compound, space group, case, method, remark, result
Sr2Pd4Sn3As, P-4m2, "neutral Sn-on-Pd antisite (site 2 of 3), 30-atom cell, from the pure elements", DFT (PBEsol), -, defect formation energy 0.71 eV
IrAu2Zn5, "C2/m, no. 12", "neutral vacancy on the Au sublattice, 32-atom cell, from the pure elements", MACE-MPA-0 (machine-learned potential), -, defect formation energy 0.46 eV
Na9Ta2VTe12, P3m1, -, DFT (PBEsol), -, volume per atom 30.3 Å3/atom
LiSr3Ru2O9, P-3, "Ca substituting for Sr (site 1 of 2), 1 in 9", hybrid DFT (HSE06), -, density of electronic states g(E) within roughly 0.4 eV on either side of the Fermi level 0.416 states/eV per atom
Rb2CuCl2Br2, "P2_1/c, no. 14", -, hybrid DFT (HSE06), doubtful, max. atomic spin moment ms 0.552 μB
ordered InSe0.5S0.5(110) slab, "Pmn2_1, no. 31", 7.6 Å film, hybrid DFT (HSE06), -, average nearest-neighbor distance ⟨dNN⟩ 2.538 Å; slab thickness d between the centres of the outermost atoms 6.832 Å; shortest interatomic distance 2.459 Å
tetragonal PbTiO3, P4mm, "V substituting for Ti, 8.33% V", DFT (PBEsol), doubtful: it relaxed to a cell whose proportions differ from the given one's by over 8%, total magnetization of the cell 1 μB; max. atomic spin moment ms 0.620 μB
U2O2Te, "I4/mmm, no. 139", -, PBEsol+SOC, -, net magnetic moment μ 1.02 μ_B/atom